## HfCuSi (space group Pnma)
r²SCAN, for the best-conducting or the mean polarisation results
remark: above a zero of ε1 at 0.85 eV that is too damped to count
energy of the lowest plasmon for the best-conducting or the mean polarisation: 18.65 eV

## MoTeSO<sub>8</sub> (space group P3m1, trigonal)
hybrid DFT (HSE06) results
calculated least direct gap: 2.76 eV